First-principles data

1. MgSb2TiS6 in R3: GGA-PBEsol energy of formation -0.79 eV/atom
2. Mn2SbBi in No. 187: LDA (remark: doubtful: it includes the strain energy of another functional's geometry) energy of formation 0.21 eV/atom
3. WTaS2Se2 in No. 156: SevenNet-l3i5 (machine-learned potential) (remark: doubtful: it includes the strain energy of another functional's geometry) energy of formation -0.78 eV/atom
4. ordered Ba0.5Sr0.5Bi3 in No. 123: GGA-PBE (remark: doubtful: it includes the strain energy of another functional's geometry) energy of formation -0.44 eV/atom